{"compound": "Y6SbP2Se3", "space_group": "P-1", "system": "S substitutional on P (S_P), 1 in 6", "method": "BEEF-vdW", "average DOS within approximately ±0.4 eV of the Fermi level [states/eV per atom]": 0.356}
{"compound": "CoNiMn2", "space_group": "P4/mmm", "method": "GGA-PBEsol", "average DOS within approximately ±0.4 eV of the Fermi level [states/eV per atom]": 0.817, "spin polarisation in the vicinity of the Fermi level [%]": 33.32, "largest local magnetic moment (spin contribution) [μ_B]": 3.184}
{"compound": "Ru2CoNi3Al6", "space_group": "P4mm", "system": "neutral vacancy on the Ni sublattice (V_Ni) (next to 8 Al, 1 Co and 5 Ni), 48-atom cell", "method": "r²SCAN", "average DOS within approximately ±0.4 eV of the Fermi level [states/eV per atom]": 0.414}
{"compound": "ScIrAu2", "space_group": "P4/mmm", "system": "neutral Ir-on-Au antisite, 32-atom cell", "method": "r²SCAN", "average DOS within approximately ±0.4 eV of the Fermi level [states/eV per atom]": 0.272}
{"compound": "Y6P3TeSe2", "space_group": "P-1", "method": "HSE06", "average DOS within approximately ±0.4 eV of the Fermi level [states/eV per atom]": 0.283}
{"compound": "CaY3Ag4", "space_group": "P4/mmm", "system": "neutral vacancy on the Ca sublattice (V_Ca), 32-atom cell", "method": "GGA-PBEsol", "average DOS within approximately ±0.4 eV of the Fermi level [states/eV per atom]": 0.764}
{"compound": "SrRu2SiP", "space_group": "I4mm", "system": "neutral vacancy on the Sr sublattice (V_Sr), 25-atom cell", "method": "GGA-PBEsol", "average DOS within approximately ±0.4 eV of the Fermi level [states/eV per atom]": 0.479}
{"compound": "Rh4NiSi2", "space_group": "R-3m", "system": "As substituting for Si, 1 in 8", "method": "HSEsol", "average DOS within approximately ±0.4 eV of the Fermi level [states/eV per atom]": 0.495}
{"compound": "TiVW4N6", "space_group": "Pm", "system": "S substitutional on N (S_N) (site 4 of 6), 1 in 12", "method": "HSE06", "average DOS within approximately ±0.4 eV of the Fermi level [states/eV per atom]": 0.357}
{"compound": "Sc4Mn4PbSi3", "space_group": "I4mm", "method": "HSE06", "average DOS within approximately ±0.4 eV of the Fermi level [states/eV per atom]": 0.319, "spin polarisation in the vicinity of the Fermi level [%]": -43.24, "largest local magnetic moment (spin contribution) [μ_B]": 4.162, "enthalpy of mixing ΔH_mix from the P4/nmm end members ScMnPb and ScMnSi [meV atom⁻¹]": 39.60}
{"compound": "CaPdRhGe2", "space_group": "I-4m2", "system": "neutral vacancy on the Pd sublattice (V_Pd), 25-atom cell", "method": "r²SCAN", "average DOS within approximately ±0.4 eV of the Fermi level [states/eV per atom]": 0.461}
{"compound": "FeGe2", "space_group": "I4/mcm", "system": "Mn substituting for Fe, 1 in 8", "method": "r²SCAN", "average DOS within approximately ±0.4 eV of the Fermi level [states/eV per atom]": 0.398, "spin polarisation in the vicinity of the Fermi level [%]": -2.70, "net spin magnetic moment per cell [μ_B]": 13.97, "largest local magnetic moment (spin contribution) [μ_B]": 2.486}
{"compound": "Ba2Mg4InGa3", "space_group": "P-4m2", "system": "Ge substitutional on In (Ge_In), 1 in 4", "method": "optB88-vdW", "average DOS within approximately ±0.4 eV of the Fermi level [states/eV per atom]": 0.633}
{"compound": "V2WRh", "space_group": "P4/mmm", "system": "Ru substitutional on Rh (Ru_Rh), 1 in 8", "method": "vdW-DF", "average DOS within approximately ±0.4 eV of the Fermi level [states/eV per atom]": 1.071}
{"compound": "YZnGa2", "space_group": "P4/mmm", "system": "Ca substituting for Y, 1 in 8", "method": "HSE06", "average DOS within approximately ±0.4 eV of the Fermi level [states/eV per atom]": 0.302}
{"compound": "HfTaSe4", "space_group": "P-3m1", "system": "neutral vacancy on the Ta sublattice (V_Ta), 36-atom cell", "method": "LDA", "average DOS within approximately ±0.4 eV of the Fermi level [states/eV per atom]": 0.375}